DFT results

| crystal | symmetry | theory | result |
|---|---|---|---|
| Sc2Ni2Si | C2/c | MACE-MPA-0 (machine-learned potential) | isotropic shear modulus μ (Hill approximation) 41.29 GPa; Hill-averaged Young's modulus 110.2 GPa; Poisson's ratio (Hill) 0.335; longitudinal acoustic velocity (polycrystalline average) 5.714 km/s; isotropic aggregate V_S 2.850 km/s; elastic-constant Debye temperature T_D 382.8 K |
| Mg2Hg8S2Te7Se | Pm | PET-MAD-S 1.6 (machine-learned potential) | isotropic shear modulus μ (Hill approximation) 12.28 GPa; Hill-averaged Young's modulus 33.44 GPa; maximum phonon frequency at Γ (simulation cell) 273.6 cm⁻¹; enthalpy of mixing ΔH_mix from the R3m end members MgHg4SSe4 and MgHg4STe4 -8.785 meV atom⁻¹; Poisson's ratio (Hill) 0.361; longitudinal acoustic velocity (polycrystalline average) 2.869 km/s |
| Sn2SO3 | R-3m | MACE-MPA-0 (machine-learned potential) | isotropic shear modulus μ (Hill approximation) 33.89 GPa; Hill-averaged Young's modulus 86.42 GPa; maximum phonon frequency at Γ (simulation cell) 488.6 cm⁻¹; enthalpy of mixing ΔH_mix from the Fd-3m end members SnS2 and SnO2 37.38 meV atom⁻¹; Poisson's ratio (Hill) 0.275; longitudinal acoustic velocity (polycrystalline average) 4.609 km/s |
| Y2ZnAl | P4/mmm | SevenNet-l3i5 (machine-learned potential) | isotropic shear modulus μ (Hill approximation) 21.27 GPa; Hill-averaged Young's modulus 57.42 GPa; elastic constant C11 77.44 GPa; elastic constant C12 53.78 GPa; elastic constant C13 58.34 GPa; elastic constant C33 78.70 GPa |
| SrPt2ZnGe | I-4m2 | PET-OMAD-S (machine-learned potential) | isotropic shear modulus μ (Hill approximation) 21.69 GPa; Hill-averaged Young's modulus 60.90 GPa; elastic constant C11 142.9 GPa; elastic constant C12 71.65 GPa; elastic constant C13 96.84 GPa; elastic constant C33 133.7 GPa |
| Mn3Al3SiGe2 | Fmm2 | SevenNet-0 (machine-learned potential) | isotropic shear modulus μ (Hill approximation) 46.52 GPa; Hill-averaged Young's modulus 126.3 GPa; maximum phonon frequency at Γ (simulation cell) 370.9 cm⁻¹; enthalpy of mixing ΔH_mix from the I4mm end members MnAlSi and MnAlGe 8.353 meV atom⁻¹; Poisson's ratio (Hill) 0.357; longitudinal acoustic velocity (polycrystalline average) 5.947 km/s |
| BaIrPtGa2 | P4/nmm | PET-OMat-S (machine-learned potential) | isotropic shear modulus μ (Hill approximation) 31.64 GPa; Hill-averaged Young's modulus 83.63 GPa; elastic constant C11 130.9 GPa; elastic constant C12 59.36 GPa; elastic constant C13 57.96 GPa; elastic constant C33 98.27 GPa |
| Hf3TiTa4Si4 | Amm2 | PET-OMAD-S (machine-learned potential) | isotropic shear modulus μ (Hill approximation) 46.97 GPa; Hill-averaged Young's modulus 128.4 GPa; maximum phonon frequency at Γ (simulation cell) 365.7 cm⁻¹; enthalpy of mixing ΔH_mix from the I4/mmm end members TiTaSi and HfTaSi 7.186 meV atom⁻¹; Poisson's ratio (Hill) 0.366; longitudinal acoustic velocity (polycrystalline average) 4.411 km/s |